With DFT (LDA), we obtain for SiC$_{2}$N$_{4}$ (Pn$\bar{3}$m, #224) (remark: doubtful: it includes the strain energy of another functional's geometry) an energy of formation of -0.4 eV/atom.
Experiment gives In0.5Ga0.5As (alloy, F-43m) a band gap of 0.75 eV. Calculations on ordered In$_{0.5}$Ga$_{0.5}$As (Cmmm, #65) with DFT-HSE06 yield a computed band gap of 0.8 eV.
With r2SCAN+rVV10, we obtain for a v$_\text{Ta}^{×}$ center in TaPO$_{5}$ (P4/nmm, #129) (28-atom supercell) a net spin moment of the cell of 5 μB.
With HISS, we obtain for the (100) surface of Zn2In3 (P4/mbm) (10.8 Å film) (remark: doubtful) a density of states within about 0.2 eV of the Fermi level of 0.397 states/eV per atom.
Calculations on an In$_\text{Ga}$ center (next to 1 N) in Ga$_{3}$N$_{2}$P (P3m1, #156) (1 of 12 replaced) with DFT-HSE06 yield a density of states within about 0.4 eV of the Fermi level of 0.053 states/eV per atom.
With DFT-PBEsol, we obtain for Ag$_{3}$SiTe$_{4}$(100) surface (I$\bar{4}$2m, #121) (slab thickness = 9.2 Å) (remark: doubtful: the cells may differ in a second way, such as a distortion that only some of them made, so their differences needn't come from the stated change) a surface energy of 0.4 J/m2.
With DFT-r2SCAN, we obtain for Cd2OSe (Cmc21) an energy of formation of -0.9 eV/atom.
With r2SCAN+SOC, we obtain for the (100) surface of TiNb5 (Cmmm) (6.9 Å film) a density of states within about 0.2 eV of the Fermi level of 1.318 states/eV per atom.
With DFT-HSE06, we obtain for a (010)-oriented surface of Nb$_{5}$V intermetallic (C2/m, #12) (slab thickness = 6.8 Å) (remark: doubtful) a density of states within about 0.2 eV of the Fermi level of 0.949 states/eV per atom.
With DFT-r2SCAN, we obtain for Sr substituting for Rb (site 1 of 3) in Rb3KAu2Sb2 (Pm) (1 in 12) (remark: doubtful) a substitution energy of 0.4 eV.
Calculations on Se substituting for S (site 2 of 3) in Y6SiS5 (C2/m) (5% Se) with DFT-r2SCAN yield a lattice constant a of 6.858 Å, a lattice constant b of 11.91 Å, a lattice constant c of 6.856 Å, a mean distance from the doped site to its 6 nearest neighbours of 2.871 Å and a change in volume per atom of 0.456 %.
Calculations on Ba$_{3}$Zn$_{2}$P$_{4}$ (barium zinc phosphide) (C2/m, #12) with DFT-PBEsol yield a bulk modulus of 51 GPa.
With r2SCAN+D3(BJ), we obtain for a Nb$_\text{i}^{×}$ center in NbMoSe$_{4}$ (niobium molybdenum selenide) (R3m, #160) (24-atom supercell) (remark: doubtful: the average over energy may be far from the value at the Fermi level itself, and can even change the other way) a density of states within about 0.4 eV of the Fermi level of 0.406 states/eV per atom.
With rev-vdW-DF2, we obtain for SrCa$_{3}$Pt intermetallic (Pm$\bar{3}$m, #221) a bulk modulus of 28 GPa.
Calculations on ordered Mo$_{0.25}$W$_{0.75}$Au$_{2}$ (Imm2, #44) with WC (remark: doubtful: it includes the strain energy of another functional's geometry) yield an energy of mixing from MoAu2 and WAu2 in the Cmcm structure of -1.251 meV/atom.
Calculations on a v$_\text{S}^{×}$ center (site 5 of 7) in W$_{3}$TaS$_{7}$Te (P1, #1) (pure-element reservoirs, 24-atom supercell) with HSE06+D3(BJ) (remark: doubtful: it includes the strain energy of another functional's geometry) yield a defect formation energy of 4.1 eV.